DFT results

LiScPdIn (F$\bar{4}$3m, no. 216); r2SCAN; shortest Li–In bond length: 2.83 angstrom; shortest Li–Sc bond length: 2.83 angstrom; shortest Sc–Pd bond length: 2.83 angstrom
MgNi$_{5}$B$_{2}$ (Immm, no. 71); r2SCAN; shortest Ni–B bond length: 1.98 angstrom; shortest Mg–Ni bond length: 2.72 angstrom
CaLa2Cu (P4/mmm); r2SCAN; shortest La–Cu bond length: 3.10 angstrom; Ca–Ca nearest-neighbor distance: 3.76 angstrom
ordered Zr$_{0.5}$Ti$_{0.5}$Al$_{2}$ (F$\bar{4}$3m, no. 216); r2SCAN; Al–Al nearest-neighbor distance: 2.61 angstrom; shortest Ti–Al bond length: 3.06 angstrom; shortest Zr–Al bond length: 3.06 angstrom